Crystal	Space group	Theory	Remark	Enthalpy of formation [eV atom⁻¹]
Sr₂Ni₂Al	Immm	RPA@r2SCAN	-	-0.19
W₃TaS₆Se₂	P3m1	optB88-vdW	doubtful: it includes the strain energy of another functional's geometry	-0.92
Rb₂CsRhF₆	Fm3̄m	DFT-PBEsol	-	-2.32
La₄ScSbSe₂	P2/m	DFT-HSE06	-	-1.23